First-principles data

At the one-shot HSE06 on r2SCAN+rVV10 orbitals and geometries level, a free-standing (011) film of 8 cation layers cut from polar orthorhombic (Pca21) HfO2 (polar axis c, with 1 × (3 O replaced by 2 N) on each face per 37 Å² cell) (remark: this method missed its lab check; the k-mesh can miss a band edge) shows an ionisation energy (from the bulk band edge, polarization's positive face) of 7.25 eV.

According to one-shot HSE06 on r2SCAN+rVV10 orbitals and geometries, an unsupported 6-cation-layer ZrO2 (-111) slab cleaved from the monoclinic P21/c phase (bare, doped with 2 N for O and 1 O vacancy per 44 Å² cell, dopants in the second cation layer) (remark: not checked against measurements; includes a move of the O vacancy to the surface; the k-mesh can miss a band edge) has an ionisation energy (face near the dopants) of 6.93 eV, an electron affinity (face near the dopants) of 2.06 eV, an electron affinity (far face) of 2.52 eV and a theoretical band gap (counting any surface states) of 4.87 eV.

At the r2SCAN+rVV10 level, an unsupported 6-cation-layer Hf0.5Zr0.5O2 (001) slab cleaved from the monoclinic P21/c phase (Hf and Zr in alternate planes, 2×1 cell, bare, doped with 1 Ta for Hf and 1 N for O per 53 Å² cell, dopants in the middle layers) (remark: not checked against measurements; the k-mesh can miss a band edge) shows an ionisation energy (face with the higher vacuum level before doping) of 8.02 eV, an ionisation energy (face with the lower vacuum level before doping) of 7.33 eV, an electron affinity (face with the higher vacuum level before doping) of 3.99 eV, an electron affinity (face with the lower vacuum level before doping) of 3.30 eV and a theoretical band gap (counting any surface states) of 4.03 eV.

At the r2SCAN+rVV10 level, a free-standing (100) film of 8 cation layers cut from rock salt (Fm-3m) AlN (2×2 cell, with 2 HF taken up on each face per 32 Å² cell) (remark: the same calculation in HSE06 missed its lab check; it may have no barrier to the lower form; sensitive to the arrangement of H; only metastable; the k-mesh can miss a band edge) shows an ionisation energy (from the bulk band edge, mean of both faces) of 7.85 eV.

At the one-shot HSE06 on r2SCAN+rVV10 orbitals and geometries level, an unsupported 6-cation-layer HfO2 (-111) slab cleaved from the monoclinic P21/c phase (with 2 H2O taken up on each face, doped with 1 Si for Hf per 44 Å² cell, dopants in the second cation layer) (remark: not checked against measurements; sensitive to the arrangement of H; the k-mesh can miss a band edge) shows an ionisation energy (face near the dopants) of 6.60 eV, an ionisation energy (far face) of 7.29 eV, an electron affinity (face near the dopants) of 0.84 eV, an electron affinity (far face) of 1.53 eV and a theoretical band gap (counting any surface states) of 5.76 eV.

According to r2SCAN+rVV10, an unsupported 6-cation-layer Hf0.5Zr0.5O2 (-111) slab cleaved from the monoclinic P21/c phase (Hf and Zr in alternate planes, with 2 H2O taken up on each face, doped with 2 Gd for Hf and 1 O vacancy per 44 Å² cell, dopants in the outermost cation layer at the face with the higher vacuum level before doping) (remark: not checked against measurements; sensitive to the arrangement of H; the k-mesh can miss a band edge; 4f levels left out) has an ionisation energy (face with the higher vacuum level before doping) of 5.10 eV, an ionisation energy (face with the lower vacuum level before doping) of 6.58 eV, an electron affinity (face with the higher vacuum level before doping) of 0.79 eV, an electron affinity (face with the lower vacuum level before doping) of 2.26 eV and a theoretical band gap (counting any surface states) of 4.32 eV.

According to r2SCAN+rVV10, an unsupported 6-cation-layer Hf0.5Zr0.5O2 (001) slab cleaved from the monoclinic P21/c phase (Hf and Zr in alternate planes, 2×1 cell, bare, doped with 1 La for Hf and 1 interstitial H per 53 Å² cell, dopants in the second cation layer at the face with the lower vacuum level before doping) (remark: not checked against measurements; includes a move of the H to the surface; the k-mesh can miss a band edge) has an ionisation energy (face with the higher vacuum level before doping) of 8.06 eV, an ionisation energy (face with the lower vacuum level before doping) of 7.29 eV, an electron affinity (face with the higher vacuum level before doping) of 3.74 eV, an electron affinity (face with the lower vacuum level before doping) of 2.96 eV and a theoretical band gap (counting any surface states) of 4.33 eV.

According to one-shot HSE06 on r2SCAN+rVV10 orbitals and geometries, a free-standing (011) film of 8 cation layers cut from antipolar orthorhombic (Pbca) Hf0.5Zr0.5O2 (indexed on a 10.0 × 5.2 × 5.1 Å cell, Hf and Zr in alternate planes, with 3 H2O taken up on each face per 73 Å² cell) (remark: not checked against measurements; sensitive to the arrangement of H; the k-mesh can miss a band edge) has an ionisation energy (face with the higher vacuum level) of 7.56 eV, an ionisation energy (face with the lower vacuum level) of 7.44 eV, an electron affinity (face with the higher vacuum level) of 1.90 eV, an electron affinity (face with the lower vacuum level) of 1.79 eV and a theoretical band gap (counting any surface states) of 5.66 eV.

According to r2SCAN+rVV10, a (100)-oriented freestanding β-Ga2O3 (C2/m) film 6 cation layers thick (indices based on a 12.2 × 3.0 × 5.8 Å unit cell, 2×1 supercell, coverage of 5 H2O per 35 Å² on each side) (remark: the same calculation in HSE06 missed its lab check; some molecules are loosely bound and turn easily; sensitive to the arrangement of H; the k-mesh can miss a band edge) has an ionisation energy (from the bulk band edge, face with the higher vacuum level) of 5.75 eV and an ionisation energy (from the bulk band edge, face with the lower vacuum level) of 5.70 eV.

At the one-shot HSE06 on r2SCAN+rVV10 orbitals and geometries level, an unsupported 6-cation-layer ZrO2 (001) slab cleaved from the monoclinic P21/c phase ((2×1) slab cell, clean, 1 La-for-Zr and 1 F-for-O substitutions per 54 Å² surface unit cell, dopants in the subsurface cation layer (second from the surface)) (remark: not checked against measurements; the k-mesh can miss a band edge) shows an ionisation energy (face near the dopants) of 8.99 eV, an ionisation energy (far face) of 8.63 eV, an electron affinity (face near the dopants) of 3.69 eV, an electron affinity (far face) of 3.34 eV and a theoretical band gap (counting any surface states) of 5.29 eV.

According to one-shot HSE06 on r2SCAN+rVV10 orbitals and geometries, an unsupported 6-cation-layer HfO2 (001) slab cleaved from the monoclinic P21/c phase (dopants in the second cation layer: 1 Ba for Hf and 1 O vacancy in a bare 2×1 cell of 53 Å²) (remark: not checked against measurements; the k-mesh can miss a band edge) has an ionisation energy (face near the dopants) of 8.25 eV, an ionisation energy (far face) of 8.19 eV, an electron affinity (face near the dopants) of 2.84 eV, an electron affinity (far face) of 2.79 eV and a theoretical band gap (counting any surface states) of 5.41 eV.

According to one-shot HSE06 on r2SCAN+rVV10 orbitals and geometries, an unsupported (111) nanosheet comprising 6 cationic layers of orthorhombic Pca21-ZrO2 (P along c, 1 × (+OH⁻ positive face, +H⁺ negative face), 1 Sr-for-Zr substitution and 1 V_O per 46 Å² surface cell, dopants in the inner middle layers) (remark: not checked against measurements; the doped film is only metastable; sensitive to the arrangement of H; the k-mesh can miss a band edge) has an ionisation energy (polarization's positive face) of 7.28 eV, an ionisation energy (polarization's negative face) of 6.72 eV, an electron affinity (polarization's positive face) of 2.17 eV, an electron affinity (polarization's negative face) of 1.60 eV and a theoretical band gap (counting any surface states) of 5.12 eV.